zinc-blende GaAs [F-43m], vacancy of Ga, charge 0, spin 3/2, about C3v symmetry, nucleus: As with 3 Ga at 2.46 Å, with the most spin
functional: PBEsol on HSE06 geometries
remark: not a gapped ground state in this method; rough, as it's sensitive to the k-mesh
CQ(⁷⁵As): 81.6 MHz